Within r²SCAN, cubic Mg₂GeO₄ (#227) (+2% biaxial strain in the (001) plane, other dimensions held) is found to have an average nearest-neighbor distance ⟨dNN⟩ of 1.877 Å, a minimum first-shell coordination distance d_min of Ge of 1.798 Å and a longest Ge bond length in the first coordination shell of 1.798 Å.
rhombohedral GaNaSe₂ (#166) (on the lattice of InGaSe2) was studied in r²SCAN, where its average nearest-neighbor distance ⟨dNN⟩ equals 2.800 Å and its avg. NN distance at the Na site (6 neighbors) equals 3.060 Å.
Within HSE, rhombohedral K₅H₄F (#166) (+2.4% shear strain between [0001] and [11-20]) is found to have an average nearest-neighbor distance ⟨dNN⟩ of 2.765 Å, a minimum first-shell coordination distance d_min of K of 2.713 Å and a longest K bond length in the first coordination shell of 2.848 Å.
Within r²SCAN, cubic Ni₂ZrMg (#225) (+1.5% shear strain between [001] and [110]) is found to have an average nearest-neighbor distance ⟨dNN⟩ of 2.668 Å, a minimum first-shell coordination distance d_min of Ni of 2.667 Å and a longest Ni bond length in the first coordination shell of 2.709 Å.
Within GGA-PBEsol, cubic AgLuMg₂ (#216) (on the lattice of Mg2LaAg) is found to have an average nearest-neighbor distance ⟨dNN⟩ of 3.130 Å and an avg. NN distance at the Lu site (8 neighbors) of 3.130 Å.
Within r²SCAN, tetragonal CdMgGe₂P₄ (#82) (on the lattice of MgCdSi2P4) is found to have an average nearest-neighbor distance ⟨dNN⟩ of 2.347 Å and an avg. NN distance at the Ge site (4 neighbors) of 2.295 Å.
Within r²SCAN, tetragonal VCrBa₂SO₅ (#107) (on the lattice of Ba2CrNbSO5) is found to have an average nearest-neighbor distance ⟨dNN⟩ of 2.141 Å and an avg. NN distance at the V site (5 neighbors) of 1.899 Å.
rhombohedral Sn₂CdAs₂ (#166) (+3% shear strain between [11-20] and [1-100]) was studied in r²SCAN, where its average nearest-neighbor distance ⟨dNN⟩ equals 2.780 Å, its minimum first-shell coordination distance d_min of Sn equals 2.758 Å and its longest Sn bond length in the first coordination shell equals 2.763 Å.
Within HSE, hexagonal SrLiP (#187) (+2.4% biaxial strain in the (11-20) plane, other dimensions held) is found to have an average nearest-neighbor distance ⟨dNN⟩ of 2.752 Å, a minimum first-shell coordination distance d_min of Sr of 3.287 Å and a longest Sr bond length in the first coordination shell of 3.352 Å.
Within r²SCAN, AgCuIn2Se4 (I-4) (+1.5% shear strain between [001] and [100]) is found to have an average nearest-neighbor distance ⟨dNN⟩ of 2.501 Å, a minimum first-shell coordination distance d_min of Ag of 2.638 Å and a longest Ag bond length in the first coordination shell of 2.646 Å.
rhombohedral RhAg₂KF₆ (#148) (on the lattice of RbAg2RhF6) was studied in r²SCAN, where its average nearest-neighbor distance ⟨dNN⟩ equals 2.144 Å and its avg. NN distance at the K site (6 neighbors) equals 2.678 Å.
Within HSE, HfZrTi2Ni4Ge4 (Pm) (+2.25% shear strain between [010] and [001]) is found to have an average nearest-neighbor distance ⟨dNN⟩ of 2.420 Å, a minimum first-shell coordination distance d_min of Zr of 2.487 Å and a longest Zr bond length in the first coordination shell of 2.534 Å.
rhombohedral CdCaAsCl (#166) (on the lattice of CaZnAsCl) was studied in r²SCAN+D3(BJ), where its average nearest-neighbor distance ⟨dNN⟩ equals 2.655 Å and its avg. NN distance at the Cd site (4 neighbors) equals 2.666 Å.
rhombohedral TiF (#166) (+2% biaxial strain in the (0001) plane, other dimensions held) was studied in r²SCAN+D3(BJ), where its average nearest-neighbor distance ⟨dNN⟩ equals 2.108 Å, its minimum first-shell coordination distance d_min of F equals 2.108 Å and its longest F bond length in the first coordination shell equals 2.108 Å.
Within r²SCAN, rocksalt SrO (+3.6% shear strain between [001] and [110]) is found to have an average nearest-neighbor distance ⟨dNN⟩ of 2.585 Å, a minimum first-shell coordination distance d_min of Sr of 2.585 Å and a longest Sr bond length in the first coordination shell of 2.585 Å.
tetragonal AgNi₅ (#123) (on the lattice of Ni5Cu) was studied in r²SCAN, where its average nearest-neighbor distance ⟨dNN⟩ equals 2.394 Å and its avg. NN distance at the Ag site (12 neighbors) equals 2.590 Å.